SrVO₅SeF (Pbca) by r2SCAN shifted to the HSE06 gap => direct absorption edge (α = 1 μm⁻¹) 4.52 eV, calculated blueshift of the absorption onset from the bandgap 0.03 eV, direct absorption edge (α = 10 μm⁻¹) 4.66 eV, direct-transition absorption coefficient α(589 nm) 0.00 per μm, theoretical maximum power conversion efficiency of a 0.5 μm thick solar cell from direct absorption 0.0 %
Heusler SnHfCo₂ by r2SCAN meta-GGA => modulus of elasticity in shear 93.0 GPa, Young's modulus of elasticity 236 GPa, Poisson's ratio 0.27, ρ 11.5 g/cm^3, K 171 GPa, AU 0.23 [experiment: density 11.56 g/cm³ (AlCu2Mn type, X-ray density)]